DFT results

At the LDA+U level, tetragonal strontium titanium trioxide (SrTiO3) (space group No. 99) (remark: doubtful) shows a harmonic mean of the directional hole effective masses of 1.148 m0.
According to DFT (PBE), cubic Zn3Na2Te4 (space group No. 215) has a harmonic mean of the directional hole effective masses of 0.231 m0.
According to optB88-vdW, tetragonal ordered Al0.25In0.25Ga0.5As (space group No. 115) (m/n superlattice, m = 2, n = 2) has a harmonic mean of the directional hole effective masses of 0.072 m0.
According to DFT (PBEsol), InGaAl2P4 (space group Pm) (3 + 3 superlattice) has a harmonic mean of the directional hole effective masses of 0.358 m0.
According to DFT (PBEsol), HfZrTi2O8 (space group P2) (1 + 1 superlattice) (remark: doubtful) has a harmonic mean of the directional hole effective masses of 1.702 m0.
At the MS2 level, tetragonal ordered NaAgTe0.5Se0.5 (space group No. 129) (m/n superlattice, m = 2, n = 2) shows a harmonic mean of the directional hole effective masses of 0.207 m0.
According to DFT (PBE), monoclinic PdBrCl (space group No. 9) (m/n superlattice, m = 1, n = 1) (remark: doubtful) has a harmonic mean of the directional hole effective masses of 1.886 m0.
According to DFT (PBEsol), LaYO3 (space group P-3m1) (2 + 2 superlattice) (remark: doubtful) has a harmonic mean of the directional hole effective masses of 3.399 m0.
According to DFT (PBE), zinc blende gallium monophosphide has a harmonic mean of the directional hole effective masses of 0.196 m0. As measured, GaP (F-43m) has a hole mass of 0.6 m_e (single value).
According to DFT (PBE), Ba2F2IBr (space group P21/m) (2 + 2 superlattice) (remark: doubtful) has a harmonic mean of the directional hole effective masses of 1.354 m0.
According to AM05, tetragonal ordered Na0.5Li0.5BiTe2 (space group No. 119) (m/n superlattice, m = 1, n = 1) (remark: doubtful: the gap is so narrow that the bands may be inverted) has a harmonic mean of the directional hole effective masses of 0.553 m0.
At the RPBE level, tetragonal ordered HfGe0.5Si0.5O4 (space group No. 82) (remark: doubtful) shows a harmonic mean of the directional hole effective masses of 1.503 m0.